Calculations on the dissociation of adsorbed Al(CH₃CH(CH₂)CH₃)(Cp) into adsorbed Al(CH₃CH(CH₂)CH₃) and adsorbed Cp on the Al/Ir-terminated IrAl(110) surface with optB88-vdW//rev-vdW-DF2 (remark: this method puts whole depositions too far uphill) yield a ΔE_r (each adsorbed species calculated separately) of 0.03 eV.
With r2SCAN+rVV10//rev-vdW-DF2, we obtain for the reaction AlH(CH3)2Cl* + RhCl2* → Al(CH3)2Cl* + RhHCl2* on Al/Rh-terminated RhAl(110) (remark: this method puts whole depositions too far uphill; a bond is so stretched that an adsorbate may be little more than its pieces) a ΔE_r (each adsorbed species calculated separately) of 0.35 eV.
Calculations on the loss of one H atom from adsorbed CH₃C(CH)O to the Mo(110) surface, leaving CH₃C(C)O* and H* with rev-vdW-DF2 (remark: not checked against measurements) yield a ΔE_r (each adsorbed species calculated separately) of -0.32 eV.
With r2SCAN+rVV10//rev-vdW-DF2, we obtain for the reaction Ru(CH3)Cp(CO)2* + O* → Ru(CH3)Cp(CO)* + CO2* on Ru(0001) (remark: this method puts whole depositions too far uphill) a ΔE_r (each adsorbed species calculated separately) of 0.87 eV.
Calculations on the reaction SiBr2I* → SiBr2* + I* on Si-terminated NbSi2(10-12) with optB88-vdW//rev-vdW-DF2 (remark: not checked against measurements) yield a ΔE_r (each adsorbed species calculated separately) of -0.36 eV.
Calculations on the etch step (*Ge)2(*GeH)SiH + F2(g) → (*Ge)2SiHF + *GeHF (F2 breaking the Si-Ge dimer bond; Ge in place of three of the site's Si neighbours) on Si(100)-(2×1), with one H on each dimer atom (1.18 nm² cell) with ωB97M-V//r2SCAN+rVV10 (remark: not checked against measurements) yield a reaction energy with the separated reactants as the zero of energy of -7.14 eV and a ΔE_rxn (separated reactants → product, most favourable site found) of -7.30 eV.
Calculations on the reaction MoCl2* + H* → MoCl* + HCl* on Mo/N-terminated β-Mo2N(001) with rev-vdW-DF2 (remark: this method puts whole depositions too far uphill) yield a ΔE_r (each adsorbed species calculated separately) of 2.30 eV.
With r2SCAN+rVV10, we obtain for the reaction [C5H13O2Si]* + Ru(tmm)(CO)3 → [C5H13O2Si]Ru(tmm)(CO)2* + CO (Ru(tmm)(CO)3 = tricarbonyl(trimethylenemethane)ruthenium) at a full inhibitor layer of trimethoxy(propyl)silane (bound by Si(nPr)(OMe)3 + H* → SiC5H13O2* + CH4O; 2.8 per nm²) on OH-terminated amorphous SiO₂ (4.1 OH nm⁻²) (in-plane cell area 1.45 nm²) (remark: not checked against measurements; one patch of a glass that a learned potential made; the slab has a lower form) a reaction energy before product desorption, relative to the separated reactants of 1.11 eV.
Calculations on the reaction [C8H17S]* + MoCl5 → Cl* + [C8H17S]MoCl4 at a full inhibitor layer of 1-octanethiol (bound by OctSH + OH* → C8H17S* + H2O; 4.5 per nm²) on OH-terminated amorphous Al₂O₃ (7.2 OH nm⁻²) (in-plane cell area 1.11 nm²) with rev-vdW-DF2//r2SCAN+rVV10 (remark: not checked against measurements; one patch of a glass that a learned potential made; the slab has a lower form) yield a reaction energy before product desorption, relative to the separated reactants of -0.88 eV.
With r2SCAN+rVV10//rev-vdW-DF2, we obtain for the reaction AlH(acac)* → Al(acac)* + H* on Al/Ni-terminated NiAl(110) (acac: acetylacetonate) (remark: this method puts whole depositions too far uphill) a ΔE_r (each adsorbed species calculated separately) of -0.10 eV.
With r2SCAN+rVV10, we obtain for the reaction H* + H* → H2(g) (recombinative desorption) at the two atoms of one dimer (Ge-H and Ge-H) on otherwise unpassivated Si(001)-(2×1) (in-plane supercell area 2.36 nm²) (remark: not checked against measurements; other bonds change too; the surface rearranged as it relaxed) an E_rxn to fully separated products of 1.33 eV, a surface reaction energy excluding product desorption of 1.25 eV and an energy of desorption of the gaseous product of 0.08 eV.
With rev-vdW-DF2//r2SCAN+rVV10, we obtain for the reaction thiophene → C4H3S* + H* (by C-H scission, on the surface's metal atoms) on clean TiN (100) facet (in-plane cell area 1.16 nm²) (remark: not checked against measurements) a reaction energy before product desorption, relative to the separated reactants of 0.04 eV.
With optB88-vdW//rev-vdW-DF2, we obtain for the reaction Al(CH3CH(CH2)CH3)2I* → Al(CH3CH(CH2)CH3)2* + I* on Al/Sc-terminated Al3Sc(111) (remark: this method puts whole depositions too far uphill; an adsorbate has partly split) a ΔE_r (each adsorbed species calculated separately) of -0.21 eV.
Calculations on SiH₃SiH₂SiH₂* → SiH₂SiH₂* + SiH₃* on Si-terminated TaSi₂(101̄2) with r2SCAN+rVV10//rev-vdW-DF2 (remark: not checked against measurements; an adsorbate has partly split) yield a ΔE_r (each adsorbed species calculated separately) of -0.84 eV.
With RPBE//rev-vdW-DF2, we obtain for the reaction Co(CH3NC(CH2)NCH3)(Me-amd)* → Co(Me-amd)* + CH3NC(CH2)NCH3* on Si-terminated CoSi2(111) (Me-amd: N,N'-dimethylacetamidinate) (remark: this method puts whole depositions too far uphill) a ΔE_r (each adsorbed species calculated separately) of -0.92 eV.
With HSE06-D3(BJ)//r2SCAN+rVV10, we obtain for the reaction O-H* + ZnEt2 → O-ZnEt* + C2H6 (first ligand exchange) on wurtzite-phase ZnO(0001) ALD starting surface with 5.6 bridging hydroxyls (OH) per nm² (in-plane supercell area 1.08 nm²) (remark: not checked against measurements; other bonds change too; the polar slab has an unscreened field) an energy change on going from the separated reactants to the separated products of -1.48 eV and an energy of desorption of the gaseous product of 0.41 eV.